First-principles data

* reaction H2O2* → 2 OH* on Rh(111) precovered with 1.9 (MeCp) per nm², slab cell with a surface area of 1.57 nm²: optB88-vdW//rev-vdW-DF2 (remark: the same calculation in rev-vdW-DF2 missed its lab check on clean surfaces' barriers; any barrier to entering the layer is left out) apparent activation barrier, referenced to the gas-phase reactant -0.74 eV
* reaction Mo(PhEt)2* → Mo(PhEt)* + PhEt* on Mo(110) precovered with 9.1 O per nm², 1.75 nm² cell, PhEt: ethylbenzene: r2SCAN+rVV10//rev-vdW-DF2 (remark: the same calculation in rev-vdW-DF2 missed its lab check on clean surfaces' barriers; the path may rise further; any barrier to entering the layer is left out; only an estimate, as no saddle converged) apparent activation barrier, referenced to the gas-phase reactant -1.21 eV
* surface reaction HCOOH_ads → HCOO_ads + H_ads on Ru(0001) with 9.8 × 10¹⁴ cm⁻² of preadsorbed O, slab cell with a surface area of 1.02 nm²: r2SCAN+rVV10//rev-vdW-DF2 (remark: the same calculation in rev-vdW-DF2 missed its lab check on clean surfaces' barriers; any barrier to entering the layer is left out) apparent activation barrier, referenced to the gas-phase reactant -0.38 eV
* reaction Ir(acac)(CO)2* → Ir(CH3C(O)CC(CH3)O)(CO)2* + H* on Ir(211) precovered with 5.5 H per nm², 1.82 nm² cell, acac: acetylacetonate: RPBE//rev-vdW-DF2 (remark: the barrier may be far too high, as the path may not begin at the reactant's lowest pose) apparent activation barrier, referenced to the gas-phase reactant 0.24 eV, ΔΔE_TS (covered − clean, each vs. gas phase) 1.28 eV